{"formula": "Rh3RuZr4", "sg": "I4/mmm", "xc": "r²SCAN", "imaginary part of the interband dielectric function at 3 eV": 14, "imaginary part of the interband dielectric function at 5 eV": 12}
{"formula": "CuMg4Ni", "sg": "P4/mcc", "xc": "r²SCAN", "imaginary part of the interband dielectric function at 0.5 eV": 105, "imaginary part of the interband dielectric function at 0.75 eV": 49, "imaginary part of the interband dielectric function at 1 eV": 30, "imaginary part of the interband dielectric function at 1.25 eV": 30, "imaginary part of the interband dielectric function at 1.5 eV": 20, "imaginary part of the interband dielectric function at 2 eV": 15}
{"formula": "LaSnZn", "sg": "P63/mmc", "xc": "r²SCAN", "imaginary part of the interband dielectric function at 3 eV": 16, "imaginary part of the interband dielectric function at 5 eV": 9.0}
{"formula": "Al2Au8Cu3", "sg": "Cmmm", "xc": "r²SCAN", "imaginary part of the interband dielectric function at 0.5 eV": 104, "imaginary part of the interband dielectric function at 0.75 eV": 46, "imaginary part of the interband dielectric function at 1 eV": 33, "imaginary part of the interband dielectric function at 1.25 eV": 18, "imaginary part of the interband dielectric function at 1.5 eV": 9.7, "imaginary part of the interband dielectric function at 2 eV": 5.3}
{"formula": "CaEuPb2", "sg": "P4/mmm", "xc": "r²SCAN", "imaginary part of the interband dielectric function at 0.5 eV": 68, "imaginary part of the interband dielectric function at 0.75 eV": 54, "imaginary part of the interband dielectric function at 1 eV": 28, "imaginary part of the interband dielectric function at 1.25 eV": 18, "imaginary part of the interband dielectric function at 1.5 eV": 16, "imaginary part of the interband dielectric function at 2 eV": 9.7}
{"formula": "FLa4P3", "sg": "Cmmm", "xc": "r2SCAN+rVV10", "imaginary part of the interband dielectric function at 3 eV": 5.6, "imaginary part of the interband dielectric function at 5 eV": 6.2}
{"formula": "Ca3Pd2Zn2As4", "sg": "P-3m1", "xc": "r²SCAN", "imaginary part of the interband dielectric function at 3 eV": 11, "imaginary part of the interband dielectric function at 5 eV": 7.5}
{"formula": "Au4Zn5", "sg": "C2/m", "xc": "r²SCAN", "imaginary part of the interband dielectric function at 3 eV": 8.2, "imaginary part of the interband dielectric function at 5 eV": 4.1}
{"formula": "CoPd2Se4", "sg": "Imma", "xc": "r²SCAN", "imaginary part of the interband dielectric function at 0.5 eV": 32, "imaginary part of the interband dielectric function at 0.75 eV": 39, "imaginary part of the interband dielectric function at 1 eV": 27, "imaginary part of the interband dielectric function at 1.25 eV": 26, "imaginary part of the interband dielectric function at 1.5 eV": 23, "imaginary part of the interband dielectric function at 2 eV": 19}
{"formula": "Ca3GaMg", "sg": "Cmcm", "xc": "r²SCAN", "imaginary part of the interband dielectric function at 0.5 eV": 77, "imaginary part of the interband dielectric function at 0.75 eV": 51, "imaginary part of the interband dielectric function at 1 eV": 30, "imaginary part of the interband dielectric function at 1.25 eV": 25, "imaginary part of the interband dielectric function at 1.5 eV": 17, "imaginary part of the interband dielectric function at 2 eV": 8.7}
{"formula": "Zr2AuAl2", "sg": "P4/mbm", "xc": "r²SCAN", "imaginary part of the interband dielectric function at 0.5 eV": 18, "imaginary part of the interband dielectric function at 0.75 eV": 32, "imaginary part of the interband dielectric function at 1 eV": 24, "imaginary part of the interband dielectric function at 1.25 eV": 21, "imaginary part of the interband dielectric function at 1.5 eV": 25, "imaginary part of the interband dielectric function at 2 eV": 23}
{"formula": "Mg3Ru2Y4", "sg": "P2/m", "xc": "r²SCAN", "imaginary part of the interband dielectric function at 0.5 eV": 78, "imaginary part of the interband dielectric function at 0.75 eV": 50, "imaginary part of the interband dielectric function at 1 eV": 34, "imaginary part of the interband dielectric function at 1.25 eV": 25, "imaginary part of the interband dielectric function at 1.5 eV": 22, "imaginary part of the interband dielectric function at 2 eV": 17}
{"formula": "GeS3Y4", "sg": "R-3m", "xc": "r²SCAN", "imaginary part of the interband dielectric function at 3 eV": 5.2, "imaginary part of the interband dielectric function at 5 eV": 4.9}
{"formula": "Se4Sn3Sr", "sg": "Cmmm", "xc": "r2SCAN+rVV10", "imaginary part of the interband dielectric function at 3 eV": 18, "imaginary part of the interband dielectric function at 5 eV": 8.0}
{"formula": "Cu4Ge3La2Pt", "sg": "P-4m2", "xc": "r²SCAN", "imaginary part of the interband dielectric function at 0.5 eV": 49, "imaginary part of the interband dielectric function at 0.75 eV": 44, "imaginary part of the interband dielectric function at 1 eV": 35, "imaginary part of the interband dielectric function at 1.25 eV": 29, "imaginary part of the interband dielectric function at 1.5 eV": 23, "imaginary part of the interband dielectric function at 2 eV": 16}
{"formula": "CuMg3Sn2Y3", "sg": "P-62m", "xc": "r²SCAN", "imaginary part of the interband dielectric function at 3 eV": 11, "imaginary part of the interband dielectric function at 5 eV": 7.6}